Simulation summary

- Pca2_1 HfO2 (111) slab in vacuum (5 cation layers), polar axis ∥ c, biaxial strain ε = -3%, uncapped, P+ and P− faces as in the as-cut film: LDA on r²SCAN+rVV10 geometries (remark: not checked against measurements; the film left that phase as it relaxed, and what it became depends on the search) surface excess energy per unit area, averaged over both sides and referenced to the equally strained crystal 1.404 J m-2, total energy referenced to the zero-strain bulk monoclinic phase (space group P21/c) 462.1 meV per cation, vacuum level difference between the polar faces (positive minus negative) -0.01 eV
- Pca2_1 ZrO2 (111) slab in vacuum (5 cation layers), polar axis [001], H2O-covered surfaces (4 H2O/46 Å² each): r²SCAN+rVV10 (remark: not checked against measurements; includes the effect of the field from its faces' net charge) surface excess energy per unit area relative to the parent crystal and gaseous H2O at 0 K, averaged over both sides -0.183 J m-2, energy with respect to the bulk monoclinic (P21/c) phase and isolated H2O at 0 K -17.6 meV per cation
- slab model of the tetragonal Hf0.5Zr0.5O2 (001) surface (P42/nmc, free-standing, 4 cation layers), 2 O replaced (2 F for each) per 26 Å² surface cell per side, layer-by-layer Hf/Zr ordering, indices of the 3.6 × 3.6 × 5.2 Å bulk cell: one-shot HSE06 on r²SCAN+rVV10 orbitals and geometries (remark: not checked against measurements; the film left that phase as it relaxed, and what it became depends on the search) surface excess energy per unit area, averaged over the top and bottom surfaces and referenced to the crystal and free HF and H2O at 0 K -1.250 J m-2, relative energy (references: monoclinic P21/c bulk, free HF and free H2O, 0 K) -374.5 meV per cation, reaction energy relative to the bare film per O replaced by 2 F, consuming HF and releasing H2O (negative if favorable) -2.025 eV